First-principles data

CdGa<sub>4</sub>Sb<sub>4</sub>Te [R3m] / the study of doping limits (r2SCAN, against HSE06's band edges) / p-type doping limit above the valence-band top -0.26 eV / n-type doping limit below the conduction-band bottom -0.26 eV / lower doping limit -0.26 eV
Cu2MgSnTe4 [I-4] / the study of doping limits (r2SCAN, against HSE06's band edges) / p-type doping limit above the valence-band top 0.05 eV / n-type doping limit below the conduction-band bottom 0.293 eV
Cd<sub>2</sub>GeS<sub>4</sub> [I-4] / the study of doping limits (r2SCAN, against HSE06's band edges) / p-type doping limit above the valence-band top 0.88 eV / n-type doping limit below the conduction-band bottom 0.20 eV
2H-MoSSe [P6<sub>3</sub>mc] / the study of doping limits (r2SCAN+rVV10, against HSE06's band edges) / p-type doping limit above the valence-band top -1.55 eV / n-type doping limit below the conduction-band bottom -0.95 eV
roquesite (CuInS<sub>2</sub>) / the study of doping limits (r2SCAN+rVV10, against HSE06's band edges) / p-type doping limit above the valence-band top -0.19 eV / n-type doping limit below the conduction-band bottom -0.201 eV
Al<sub>4</sub>C<sub>4</sub>Si [Pnma] / the study of doping limits (r2SCAN, against HSE06's band edges) / p-type doping limit above the valence-band top 1.11 eV / n-type doping limit below the conduction-band bottom 0.48 eV / lower doping limit 0.48 eV
ottemannite (S<sub>3</sub>Sn<sub>2</sub>) / the study of doping limits (r2SCAN+rVV10, against HSE06's band edges) / p-type doping limit above the valence-band top -0.04 eV / n-type doping limit below the conduction-band bottom -0.08 eV / lower doping limit -0.08 eV
O<sub>4</sub>PtS [C2/c] / the study of doping limits (r2SCAN, against HSE06's band edges) / p-type doping limit above the valence-band top -0.73 eV / n-type doping limit below the conduction-band bottom 1.82 eV